crystal & space group & system & method & surface energy per unit area [J/m2] \\
\hline
PdV$_{47}$N$_{24}$ & #8 & (001) slab & DFT (r2SCAN) & 2.92 \\